First-principles data

short-circuited TiN(111)/Hf₀.₅Zr₀.₅O₂(001)/TiN(111) capacitor with a polar Pca2_1 film and Ti-terminated electrodes, 8 cation planes thick, ordered alloy, rock-salt TiN strained to fit the film, single domain, polarization counted from cubic fluorite, with Ge in place of all the outermost cations at its top interface, polarized away from the top interface; PBEsol on r2SCAN+rVV10 geometries (remark: not checked against measurements; an interface reacted; the film became distorted at an interface); normal component of the electric field within the film (negative if directed against the polarisation) -9.8 MV/cm